Calculated properties

Task: estimate the LAK result for tetragonal TiZrBa2N4 (space group No. 99) (biaxially strained by +2.4% in the (001) plane, cell otherwise fixed).
Answer: computed minimum vertical band gap 1.427 eV